Simulation summary

* Ba3Au2Sn2 in C2/m: r2SCAN elastic stiffness C11 56.7 GPa, elastic stiffness C12 27.9 GPa, elastic stiffness C13 23.0 GPa, elastic stiffness C22 49.9 GPa, elastic stiffness C23 26.5 GPa, elastic stiffness C33 61.1 GPa
* MgFe2Pd8 in C2/m, monoclinic: r2SCAN elastic stiffness C11 253 GPa, elastic stiffness C12 141 GPa, elastic stiffness C13 98.9 GPa, elastic stiffness C22 203 GPa, elastic stiffness C23 137 GPa, elastic stiffness C33 244 GPa
* Zr5Sb4 in P63/mcm, hexagonal: r2SCAN elastic stiffness C11 179 GPa, elastic stiffness C12 97.5 GPa, elastic stiffness C13 66.0 GPa, elastic stiffness C33 200 GPa, elastic stiffness C44 54.3 GPa
* β-copper iodide in P63mc, hexagonal: r2SCAN+rVV10 elastic stiffness C11 68.3 GPa, elastic stiffness C12 38.9 GPa, elastic stiffness C13 31.4 GPa, elastic stiffness C33 85.4 GPa, elastic stiffness C44 12.7 GPa
* rhodium germanide (RhGe) in Pnma, orthorhombic: r2SCAN elastic stiffness C44 80.2 GPa, elastic stiffness C55 85.7 GPa, elastic stiffness C66 95.2 GPa
* PtInGa2 in Cmcm, orthorhombic: r2SCAN elastic stiffness C11 132 GPa, elastic stiffness C12 97.2 GPa, elastic stiffness C13 86.4 GPa, elastic stiffness C22 232 GPa, elastic stiffness C23 55.6 GPa, elastic stiffness C33 158 GPa
* CaHgSn in P63mc, hexagonal: r2SCAN elastic stiffness C11 96.6 GPa, elastic stiffness C12 47.9 GPa, elastic stiffness C13 23.6 GPa, elastic stiffness C33 74.8 GPa, elastic stiffness C44 36.8 GPa
* Bi2Sn4Se7 in C2/m, monoclinic: r2SCAN+rVV10 elastic stiffness C46 -0.3 GPa
* Sr4Ca8Mg in C2/m, monoclinic: r2SCAN elastic stiffness C44 13.5 GPa, elastic stiffness C55 9.3 GPa, elastic stiffness C66 6.3 GPa, elastic stiffness C15 5.2 GPa, elastic stiffness C25 2.7 GPa, elastic stiffness C35 -8.9 GPa
* RuPtP in Pnma, orthorhombic: r2SCAN elastic stiffness C44 65.6 GPa, elastic stiffness C55 44.4 GPa, elastic stiffness C66 173 GPa
* strontium lutetium oxide (SrLu2O4) in Cmcm, orthorhombic: r2SCAN elastic stiffness C11 297 GPa, elastic stiffness C12 70.1 GPa, elastic stiffness C13 61.6 GPa, elastic stiffness C22 242 GPa, elastic stiffness C23 113 GPa, elastic stiffness C33 226 GPa
* BaRhAuP in P4/nmm, tetragonal: r2SCAN elastic stiffness C11 143 GPa, elastic stiffness C12 66.4 GPa, elastic stiffness C13 44.1 GPa, elastic stiffness C33 113 GPa, elastic stiffness C44 18.6 GPa, elastic stiffness C66 76.9 GPa